Simulation summary

compound, symmetry, method, theoretical minimum direct gap minus fundamental gap from G0W0 with spin-orbit coupling [eV]
2H-tin disulfide, -, G0W0@r2SCAN (with r2SCAN's spin-orbit coupling added), 0.40
Zr3GeO8, I-42m, G0W0@r2SCAN (with r2SCAN's spin-orbit coupling added), 0.20